Calculated properties

| Formula | System | Theory | Lowest Wiberg bond order from Ce to the ligand's phenolic O | Highest Wiberg bond order from Ce to the ligand's phenolic O | Wiberg bond order from Ce to hydroxide |
|---|---|---|---|---|---|
| [Ce(C6H4O2)2(C6H5O2)(OH)]3- (solvent: water) | roughly octahedral, doublet, ligand bound by 5 phenolic O, protonated at phenolic O; ligand, in any protonation state: catecholate | ωB97M-V/SMD//B3LYP-D4 with no outer waters | 0.41 | 0.49 | 0.71 |